Within r2SCAN+rVV10, the band of the rock of CH3 bonded to N (the 3rd highest in wavenumber of 3 such; 4 modes per cell) at the reacting site after the step O-SiMe3* + ZrCp(NMe2)3 → O-Zr(C5H5)(NMe2)2* + SiMe3(NMe2) (earlier: SiMe3(NMe2) binds at O-H and loses NMe2 as HNMe2) on low-cristobalite SiO₂(101) (single-silanol coverage: 4.9 nm⁻²) (1.6 nm² supercell) (remark: the product may have lower forms) is found to have a share of the assigned vibration in the band of 67 %.